DFT results

| Compound | Symmetry | Case | Theory | Work function [eV] |
|---|---|---|---|---|
| NiS(331) | Fm-3m | nonmagnetic calculation | DFT (r2SCAN) | 4.90 |
| Ti$_{3}$Mo$_{4}$C$_{7}$(10-14) | R-3m | - | DFT (r2SCAN) | 4.53 |
| BaIr$_{2}$Si$_{2}$(011) | P2$_{1}$/c | - | DFT (r2SCAN) | 2.60 |
| Fe$_{2}$CoNi(111) | Fm-3m | - | DFT (r2SCAN) | 4.21 |
| La$_{3}$Ni$_{3}$Si$_{7}$(110) | Amm2 | nonmagnetic calculation | DFT (r2SCAN) | 3.70 |
| Fe$_{2}$Ni$_{3}$Cu(311) | Cmmm | - | DFT (r2SCAN) | 4.92 |
| NbGa$_{2}$Al(110) | I4/mmm | - | DFT (r2SCAN) | 4.08 |
| RbBa$_{3}$O$_{2}$(010) | Cmcm | - | DFT (r2SCAN) | 2.13 |